Zn2SbBr (space group I-42d)
functional: r2SCAN+rVV10
effective mass of electrons: 0.13 mₑ

BeMg2ZnTe4 (space group P-42m, tetragonal)
functional: DFT (PBEsol)
polycrystalline longitudinal sound velocity: 3.877 km/s
polycrystalline shear wave velocity: 1.980 km/s
θ_D^el: 215.1 K

Ag2GeTe3 (space group Cmc21, orthorhombic)
functional: r2SCAN meta-GGA
computed band gap: 0.29 eV
experiment: Ag2GeTe3 (phase not stated): band gap 0.25 eV (thermal gap, transport)

Hf6Nb2VIn3 (space group Cmmm, orthorhombic)
functional: PET-OMat-S (machine-learned potential)
remark: without LO-TO splitting
highest phonon wavenumber at q = 0 (without LO–TO splitting): 180 1/cm

Na2ScPS4 (space group P2/m, monoclinic)
functional: r2SCAN meta-GGA
mean distance d_avg of the 6 nearest atoms from the P site: 2.507 Å

In2Al3As3P2 (space group R3m, rhombohedral), +1% isotropic strain within the (0001) plane
functional: GFN1-xTB (tight binding)
volume per atom: 23.5 A^3/atom

FrAu2CuS2 (space group C2/m)
functional: r2SCAN meta-GGA
lowest ω_opt(Γ) (< 0 if imaginary): 40.24 1/cm
average high-frequency dielectric constant: 4.965
long-wavelength index of refraction (isotropic average): 2.228

Mo3Co (space group Pm-3n)
functional: HSE06 hybrid DFT
remark: doubtful
volume per atom: 14.5 A^3/atom

Zn2Sn2AsBiSb2 (space group C2, monoclinic)
functional: HISS
remark: doubtful
computed band gap: 0.37 eV

NiSbAs (space group P21/c, monoclinic)
functional: DFT-LDA
DOS within ~0.4 eV of E_F: 0.409 states/eV per atom

MgScZnPt (space group P4mm, tetragonal)
functional: PET-MAD-S 1.6 (machine-learned potential)
remark: without LO-TO splitting
highest phonon wavenumber at q = 0 (without LO–TO splitting): 291 1/cm

KMgCuSe2 (space group P2/c, monoclinic), external pressure of 2 GPa
functional: DFT (PBEsol)
volume per atom: 23.3 A^3/atom